Calculated properties

| Compound | Case | Method | Remark | Result |
|---|---|---|---|---|
| Si(100)-(2×1), with one H on each dimer atom | band of the antisymmetric Ru-C stretch of CH bonded to two C and Ru (mixed with the skeletal bend at CH bonded to two C and Ru; one mode per cell) at the reacting site after the step Si-H* + RuCp2 → Si-Ru(C5H5)* + CpH, 1.2 nm² cell | rev-vdW-DF2 | the product may have lower forms | d_avg of the bonds involved in the stretching mode 2.205 Å |
| hydroxylated α-cristobalite SiO2(101) (single silanols, 4.9 OH/nm²) | band of the O-H stretch of weakly hydrogen-bonded OH bonded to Si (the higher in wavenumber of 2 such; 2 modes per cell) at the reacting site after the step O-H* + HfBr4 → O-HfBr3* + HBr, cell area 1.6 nm² | GGA-PBEsol | the product may have lower forms | d_avg of the bonds involved in the stretching mode 0.979 Å |
| (0001) face of beta-Si3N4 carrying 6.0 OH sites and 6.0 NH sites per nm² | band of the N-H stretch of hydrogen-bonded NH bonded to two Si (9 modes per cell), cell area 1.5 nm² | r2SCAN+rVV10 | - | d_avg of the bonds involved in the stretching mode 1.021 Å; longitudinal interatomic force constant (Cartesian IFC) of the bond 38.4 eV/Å²; H···O hydrogen bond distance 2.20 Å |
| bare AlN(10-10) | band of the symmetric C-H stretch of CH3 bonded to Al and Si (one mode per cell) at the reacting site after the step SiMe3(NMe2) → SiMe3* + NMe2*, cell area 0.9 nm² | rev-vdW-DF2 | the product may have lower forms | d_avg of the bonds involved in the stretching mode 1.112 Å |
| OH-terminated α-Al2O3(0001) with 15.3 bridging OH nm⁻² | band of the O-H stretch of hydrogen-bonded OH bonded to two Al (one mode per cell) at the reacting site before the step O-H* + SiMe3(NMe2) → O-SiMe3* + HNMe2, cell area 1.4 nm² | r2SCAN+rVV10 | - | d_avg of the bonds involved in the stretching mode 0.973 Å; longitudinal interatomic force constant (Cartesian IFC) of the bond 43.7 eV/Å²; H···O hydrogen bond distance 2.08 Å |
| clean Ru(0001) surface | band of the Ru-O stretch of O bonded to Mo and Ru (one mode per cell) at the reacting site after the step MoOCl4 → MoOCl3* + Cl*, cell area 1.0 nm² | rev-vdW-DF2 | the product may have lower forms | d_avg of the bonds involved in the stretching mode 2.071 Å |
| clean monoclinic HfO2(-111) surface | band of the Si-O stretch of O bonded to two Hf and Si (mixed with the skeletal bend at Si bonded to three C and O; one mode per cell) at the reacting site after the step SiMe3(NMe2) → SiMe3* + NMe2*, cell area 1.3 nm² | rev-vdW-DF2 | the product may have lower forms | d_avg of the bonds involved in the stretching mode 1.678 Å |
| H-terminated Ge(100)-(2×1) (one H per dimer atom) | band of the symmetric Si-C stretch of CH3 bonded to Si (one mode per cell) at the reacting site after the step Ge-H* + SiMe3(NMe2) → Ge-SiMe3* + HNMe2, cell area 1.3 nm² | r2SCAN+rVV10 | the product may have lower forms | d_avg of the bonds involved in the stretching mode 1.871 Å; longitudinal interatomic force constant (Cartesian IFC) of the bond 14.3 eV/Å² |
| clean Si0.5Ge0.5(001)-2×1 | band of the symmetric Si-H stretch of SiH3 bonded to Si (one mode per cell) at the reacting site after the step SiH4(g) → SiH3* + H* (at the two atoms of one dimer (bare Si and bare Si)), cell area 2.5 nm² | rev-vdW-DF2 | the product may have lower forms | d_avg of the bonds involved in the stretching mode 1.499 Å |
| clean Si0.25Ge0.75(001)-2×1 | band of the Si-H stretch of SiH bonded to two Ge and Si (one mode per cell) at the reacting site after the step Si2H6(g) → Si2H5* + H* (at the two atoms of one dimer (bare Si and bare Si)), cell area 2.5 nm² | rev-vdW-DF2 | the product may have lower forms | d_avg of the bonds involved in the stretching mode 1.508 Å |
| hydroxylated bixbyite In2O3(111), with 3.4 bridging OH per nm² | band of the antisymmetric C-H stretch of CH3 bonded to Si (6 modes per cell) at the reacting site after the step O-H* + SiMe3(NMe2) → O-SiMe3* + HNMe2, 1.8 nm² cell | rev-vdW-DF2 | the product may have lower forms | d_avg of the bonds involved in the stretching mode 1.104 Å |